[DFT (PBE)] rutile-type manganous fluoride, nickel-on-manganese substitution, 1 in every 8 substituted (remark: doubtful: it includes the strain energy of another functional's geometry): substitution energy E_sub = 2.2 eV
[DFT (r2SCAN)] magnesium mercury selenide MgHgSe2 [R3m, #160], phosphorus-on-selenium substitution (next to 1 Hg and 3 Mg), 1 in every 14 substituted: substitution energy E_sub = 2.6 eV
[DFT (PBEsol)] CdZnSSe [P3m1], In substituting for Cd (site 1 of 3), 1 in 9: substitution energy E_sub = 1.0 eV
[DFT (r2SCAN)] ZrTi2 intermetallic [P-6m2, #187], molybdenum-on-zirconium substitution, 1 in every 12 substituted: substitution energy E_sub = 0.1 eV